Calculated properties

Sr₂SbAsH₂ [Pm]; r2SCAN; density ρ 4.220 g/cm3; nearest-neighbor distance averaged over all atoms 2.019 Å; nearest-neighbor distance averaged over As atoms 1.547 Å; nearest-neighbor distance averaged over Sb atoms 1.744 Å
ordered YTe₀.₅S₀.₅ [R3m]; PBEsol; density ρ 5.848 g/cm3; nearest-neighbor distance averaged over all atoms 2.799 Å; lattice parameter along the a axis 3.963 Å; lattice parameter c 21.14 Å; average Y-site bond length (6 nearest neighbors) 2.897 Å
W2VSi2 [P4/mbm]; r2SCAN; density ρ 11.37 g/cm3; nearest-neighbor distance averaged over all atoms 2.466 Å; lattice parameter along the a axis 6.402 Å; lattice parameter c 3.383 Å; average W-site bond length (6 nearest neighbors) 2.536 Å
Cd₂MgSeTe₂ [P3m1]; r2SCAN; density ρ 4.979 g/cm3; nearest-neighbor distance averaged over all atoms 2.709 Å; lattice parameter along the a axis 4.517 Å; lattice parameter c 11.01 Å; average Mg-site bond length (4 nearest neighbors) 2.726 Å
TaNi₆Tl [P4/mmm]; r2SCAN; density ρ 12.22 g/cm3; nearest-neighbor distance averaged over all atoms 2.553 Å; lattice parameter along the a axis 3.681 Å; lattice parameter c 7.396 Å; average Tl-site bond length (12 nearest neighbors) 2.656 Å
PbTi₂O₅ [C2]; HSE06; density ρ 6.448 g/cm3; nearest-neighbor distance averaged over all atoms 1.904 Å; lattice parameter along the a axis 16.98 Å; b-axis length 3.831 Å; lattice parameter c 9.302 Å; cell angle beta (conventional cell) 102.2 °
TiWGe [I4mm]; PBEsol; density ρ 11.10 g/cm3; nearest-neighbor distance averaged over all atoms 2.706 Å; lattice parameter along the a axis 3.296 Å; lattice parameter c 8.383 Å; average Ge-site bond length (10 nearest neighbors) 2.734 Å
Gd₂ScInO [P4/mmm]; PBEsol (remark: not the ground state; doubtful); density ρ 8.026 g/cm3; lattice parameter along the a axis 4.806 Å; lattice parameter c 4.392 Å; average Gd-site bond length (2 nearest neighbors) 2.403 Å